Computed values

We ran r2SCAN on Y<sub>4</sub>PSe<sub>2</sub>Te in P2/m and found that its mean Te-site bond distance (CN = 6) is 3.041 Å.
We ran r2SCAN+rVV10 on BaSrTl4Te4 in P2/m and found that its mean Te-site bond distance (CN = 6) is 3.322 Å.